First-principles data

* monoclinic zirconium oxide, Ga–Al complex (Ga_{Zr}–Al_{Zr}): HSE06 defect magnetic moment μ in the q = 0 state 0 μB, defect magnetic moment μ in the q = -2 state 0 μB
* CuAu-I ordered In₀.₅Ga₀.₅As, H–Te complex (Hᵢ–Te_{As}), an ordered alloy: HSE06 defect magnetic moment μ in the q = +2 state 0 μB
* hexagonal boron nitride, Mg–C complex (Mg_{B}–C_{N}): HSE06 defect magnetic moment μ in the q = +1 state 1 μB, defect magnetic moment μ in the q = 0 state 0 μB
* alpha-aluminium oxide, F–Ca complex (F_{O}–Ca_{Al}): HSE06 defect magnetic moment μ in the q = +2 state 2 μB, defect magnetic moment μ in the q = +1 state 1 μB, defect magnetic moment μ in the q = 0 state 0 μB, defect magnetic moment μ in the q = -2 state 0 μB
* Cu2O (Pn-3m), Cl on O's site: HSE06 (remark: the host may rearrange around Cl_O(-1)) defect magnetic moment μ in the q = -1 state 0 μB
* GaN (gallium(III) nitride), Zn–Ge complex (Zn_{Ga}–Ge_{Ga}): HSE06 defect magnetic moment μ in the q = 0 state 0 μB
* m-hafnium dioxide, N–Al complex (N_{O}–Al_{Hf}): HSE06 (remark: Al_Hf–N_O(+4) has rearranged away from the named sites) defect magnetic moment μ in the q = +4 state 0 μB
* beta-Ga2O3 (C2/m), C on O's site next to interstitial Ga: HSE06 defect magnetic moment μ in the q = +3 state 0 μB, defect magnetic moment μ in the q = +1 state 0 μB
* hexagonal lanthanum(III) oxide, vacancy–Hf complex (Va_{La}–Hf_{La}): HSE06 defect magnetic moment μ in the q = +1 state 1 μB, defect magnetic moment μ in the q = 0 state 0 μB, defect magnetic moment μ in the q = -2 state 0 μB, defect magnetic moment μ in the q = -3 state 1 μB
* 4H-carborundum, vanadium substituting for Si: HSE06 defect magnetic moment μ in the q = +1 state 0 μB, defect magnetic moment μ in the q = 0 state 1 μB, defect magnetic moment μ in the q = -1 state 2 μB
* wurtzite AlN (P63mc), Be on Al's site next to Hf on Al's site: HSE06 defect magnetic moment μ in the q = +1 state 1 μB, defect magnetic moment μ in the q = 0 state 0 μB, defect magnetic moment μ in the q = -1 state 1 μB
* zincblende Si₀.₅Ge₀.₅, P–P complex (P_{Ge}–P_{Ge}), an ordered alloy: HSE06 (remark: P_Ge–P_Ge(0) can rearrange into a lower defect; P_Ge–P_Ge can rearrange into a lower defect) defect magnetic moment μ in the q = 0 state 0 μB